Computed values

Compound; Symmetry; Theory; Result
Ba3La7Cr7Ti3O30; P1; r2SCAN+U; "energy above hull 8 meV/atom; density 6.53 g/cm³"
K2LaYTe4; P2/m; r2SCAN+rVV10; volume 36.7 Å³ per atom
LaCo; P63/mmc; r2SCAN; volume 23.4 Å³ per atom
C5H5NCl2; P21/m; r2SCAN+rVV10; "electron density of states mass 5.5 m_e; effective density of conduction states at 300 K 3.2e+20 per cm³; distance to the next conduction band 0.08 eV; hole mass 4.7 m_e; hole density of states mass 8.1 m_e; effective density of valence states at 300 K 5.8e+20 per cm³"
dibarium silicide (Ba2Si); Pnma; r2SCAN; "gap slope with pressure -43.6 meV/GPa; calculated gap slope with log volume 1.05 eV; calculated least direct gap slope with log volume 1.05 eV; hydrostatic bulk modulus 24.0 GPa"
Sr2Ir2Zn; Immm; r2SCAN; formation energy -0.36 eV per atom
Hf3ZrN2; C2/m; r2SCAN; "mean Bader basin volume (Hf) 17.5 Å³; mean Bader basin volume (Zr) 15.9 Å³; mean Bader basin volume (N) 12.1 Å³"
Mg6SnBi2; Immm; r2SCAN+rVV10; "states at the Fermi level per eV per atom of its element (Sn 5s) 0.076; states at the Fermi level per eV per atom of its element (Sn 5p) 0.19; states at the Fermi level per eV per atom of its element (Bi 6s) 0.062; states at the Fermi level per eV per atom of its element (Bi 6p) 0.16"